{"formula": "interstitial H near the interface of nitrided SiO2 on the polar faces of 4H-SiC", "case": "4.9 Å into the 4H-SiC from interface 1, the Si face, (0001), of 4H-SiC against nitrided SiO2, bonded to 1 C + 1 Si at charge +1, bonded to 2 Si at charge -1", "xc": "TASK", "remark": "one site in one model; its depth differs with its charge; the same calculation in HSE06 missed its lab check", "transition level above valence band of 4H-SiC (+1/-1) [eV]": 1.64}